Computed values

r²SCAN gives the (210) surface of cubic B1 Hf4 N3 (space group Pm3̄m, cubic) (terminated by half a layer of Hf₂N₂ over Hf₂BN) a surface energy γ̄ (mean of top and bottom surfaces) of 2.59 J/m2 and a tensile surface stress averaged over both faces and all in-plane directions of 1.9 N/m.
r²SCAN predicts that the (111) surface of cubic Al1 Fe3 (space group Fm3̄m, cubic) (terminated by half a layer of Fe over Fe and Al) has an on-site magnetic moment μ of the outermost Fe atoms of 2.86 μ_B.
HSE06 gives the (001) surface of alpha-Zn₃(PO₄)₂ (terminated by ZnO over O, from the bulk band edges) an ionization energy of 9.33 eV.
HSE06 gives the (110) surface of tetragonal Ba3 S5 Ti1 (space group I4/mcm, tetragonal) (terminated by half a layer of Ba₂S₂ over Ba, from the bulk band edges) an ionization energy of 4.91 eV.
r2SCAN+rVV10 with HSE06 band edges gives the point defect V(Te) in rhombohedral Te3 Y2 (space group R3̄m, rhombohedral) (Wyckoff position 6c at (0, 0, 0.22), growth conditions giving the defect its lowest formation energy) (remark: further charges may be stable) a defect formation energy E^f for a mid-gap Fermi level of 2.61 eV.
r2SCAN+rVV10 with HSE06 band edges predicts that Se on Sb's site in RbSb2 (space group C2/m) (site 4i at 0.43 0 0.18) has a no. of unpaired electrons for defect charge +1 of 0.00, a no. of unpaired electrons for defect charge 0 of 1 and a no. of unpaired electrons for defect charge -1 of 0.00.
r2SCAN with HSE06 band edges gives the point defect Oᵢ in trigonal Cs1 N1 O2 (space group P3₁21, trigonal) a no. of unpaired electrons for defect charge 0 of 0.00, a no. of unpaired electrons for defect charge -1 of 1 and a no. of unpaired electrons for defect charge -2 of 0.00.
r2SCAN with HSE06 band edges gives the point defect V(P) in monoclinic Au3 P7 Sn1 (space group P2₁/m, monoclinic) (Wyckoff site 2e at 0.26, 0.25, 0.71, growth conditions giving the lowest defect formation energy) (remark: further charges may be stable) a defect formation energy ΔH_D,q (q = 0, E_F = E_V) of 2.36 eV, a defect formation energy ΔH_D,q (q = -1, E_F = E_V) of 2.49 eV, a defect formation energy ΔH_D,q (q = -2, E_F = E_V) of 2.64 eV and a defect formation energy ΔH_D,q (q = -3, E_F = E_V) of 2.98 eV.